Calculated properties

- MoO3-II (P21/m), sheet, 1 layer: SCAN electron effective mass m* 0.60 m_0
- Al6As2PSb3 (Cm): PBEsol electron effective mass m* 0.11 m_0
- SnGeSe2S2 (C2, #5): PBEsol electron effective mass m* 0.24 m_0
- Tl3AsS3 (R3m, #160): PBEsol electron effective mass m* 0.31 m_0
- luzonite-type InGa3P4: GLLB-SC electron effective mass m* 0.17 m_0
- Cs2Pb2Cl3Br3 (Amm2): PW91 electron effective mass m* 0.25 m_0
- Mg2HfZrO6 (R3): PBE electron effective mass m* 2.26 m_0
- Cd4Te3S (P-43m, #215): PBE electron effective mass m* 0.06 m_0